First-principles data

## Cs2AgPbBr5Cl (I4mm)
DFT-r2SCAN results
DOS within ~0.2 eV of E_F: 0.140 states/eV per atom
G_VRH: 10.68 GPa
Young's modulus (Voigt–Reuss–Hill average): 28.24 GPa
c11: 38.92 GPa
c12: 21.69 GPa
c13: 18.28 GPa

## Ir1 W5 (Cmmm)
DFT-HSE06 results
DOS within ~0.2 eV of E_F: 0.752 states/eV per atom

## ZrCu2Pb (P63/mmc), on the lattice of ZrCu2Sn
DFT-PBEsol results
DOS within ~0.2 eV of E_F: 0.283 states/eV per atom

## Co3 Mn4 Pt1 (P4/mmm), fixed Mn4Co3Ni cell
DFT-HSE06 results
remark: doubtful: the cells may be in different spin or electronic states, so their differences needn't come from the stated change
DOS within ~0.2 eV of E_F: 0.327 states/eV per atom
electron spin polarization in an energy window around E_F: 16.75 %
largest on-site spin moment: 3.670 μB

## Au1 Ba1 (Pnma), +0.75% uniaxial strain parallel to [010]
DFT-r2SCAN results
DOS within ~0.2 eV of E_F: 0.631 states/eV per atom
strain energy: 0.128 meV/atom
uniaxial normal stress (compression negative): 0.147 GPa

## Ir3 Mo1 Pt2 (C2/m), fixed MoIr3Co2 cell
DFT-HSE06 results
DOS within ~0.2 eV of E_F: 0.580 states/eV per atom

## B11 TiAu (P4/nmm), -3% biaxial strain in the (110) plane
DFT-PBEsol results
DOS within ~0.2 eV of E_F: 0.513 states/eV per atom
average Fermi velocity: 4.039 10⁵ m/s
strain energy: 35.24 meV/atom
average in-plane stress (σ_xx + σ_yy)/2 (tensile > 0): -12.07 GPa

## As1 Bi2 Cl1 Se1 (I-4m2), under 2 GPa pressure
DFT-PBEsol results
DOS within ~0.2 eV of E_F: 0.134 states/eV per atom

## tetragonal molybdenum(IV) oxide, +1.5% biaxial strain parallel to (110)
DFT (LDA) results
remark: doubtful: the run may have ended in a false, metastable or unconverged electronic or spin state
DOS within ~0.2 eV of E_F: 1.375 states/eV per atom

## Al1 Cu1 Pt2 (P2/m), -2% uniaxial strain parallel to [001]
DFT-r2SCAN results
DOS within ~0.2 eV of E_F: 0.448 states/eV per atom
average Fermi velocity: 5.341 10⁵ m/s
strain energy: 1.679 meV/atom
uniaxial normal stress (compression negative): -1.093 GPa

## Al1 Co1 Fe2 Sc2 (C2/m), -2% biaxial strain parallel to (100)
DFT-PBEsol results
DOS within ~0.2 eV of E_F: 0.756 states/eV per atom
electron spin polarization in an energy window around E_F: -8.43 %
largest on-site spin moment: 1.583 μB
strain energy: 7.294 meV/atom
average in-plane stress (σ_xx + σ_yy)/2 (tensile > 0): -4.240 GPa

## Ge1 Ru3 (P63/mmc), fixed Fe3Ge cell
WC results
DOS within ~0.2 eV of E_F: 1.474 states/eV per atom

## Ag4 Sr1 (I4/mmm)
DFT-PBEsol results
DOS within ~0.2 eV of E_F: 0.371 states/eV per atom

## Al4 Ca2 In3 Li1 (P-4m2)
mBEEF results
remark: doubtful
DOS within ~0.2 eV of E_F: 0.220 states/eV per atom

## Au1 Sb1 Sn1 (P3m1)
r2SCAN+D3(BJ) results
DOS within ~0.2 eV of E_F: 0.423 states/eV per atom
average Fermi velocity: 11.49 10⁵ m/s

## InGaAs2 (Cmmm)
PBEsol+SOC results
DOS within ~0.2 eV of E_F: 0.476 states/eV per atom

## Nb1 Se6 Sn2 (C2/m), under 0.5 GPa pressure
optB88-vdW results
DOS within ~0.2 eV of E_F: 0.253 states/eV per atom

## B1 Mg2 Pt4 (Cmmm)
DFT (LDA) results
DOS within ~0.2 eV of E_F: 0.305 states/eV per atom

## BaSnCu2P2 (P-3m1)
OFR2 results
DOS within ~0.2 eV of E_F: 0.274 states/eV per atom

## Fe1 Ga1 Mn1 V1 (F-43m), +3.6% uniaxial strain parallel to [111]
WC results
DOS within ~0.2 eV of E_F: 0.678 states/eV per atom
average Fermi velocity: 1.884 10⁵ m/s
electron spin polarization in an energy window around E_F: -87.57 %
largest on-site spin moment: 0.843 μB

## TiVCSi (P-3m1), -2.4% uniaxial strain along [0001]
LDA (VWN) results
DOS within ~0.2 eV of E_F: 0.450 states/eV per atom

## Pd1 Ta4 (I4/m), under 10 GPa pressure
WC results
DOS within ~0.2 eV of E_F: 0.871 states/eV per atom

## Hf2 W7 (P-3m1)
SCAN results
DOS within ~0.2 eV of E_F: 0.660 states/eV per atom

## Ag4 Sr1 Zn1 (P-6m2), (0001) plane strained biaxially by +3%, remaining dimensions unchanged
DFT-PBEsol results
DOS within ~0.2 eV of E_F: 0.446 states/eV per atom
strain energy: 16.55 meV/atom
average in-plane stress (σ_xx + σ_yy)/2 (tensile > 0): 3.984 GPa